{"compound": "Rb7Mn8F23", "space_group": "Amm2", "method": "r2SCAN+U", "incompressibility [GPa]": 64}
{"compound": "Zn2 Zr1", "space_group": "P6/mmm", "experiment": "Zn2 Zr1 (cubic, Fd-3m): density 7.16 g/cm³", "method": "DFT (r2SCAN)", "crystal density [g cm⁻³]": 7.21, "energy above the convex hull of competing phases [meV per atom]": 23, "cohesive energy [eV per atom]": 3.22, "DOS(EF) [per eV per atom]": 0.70}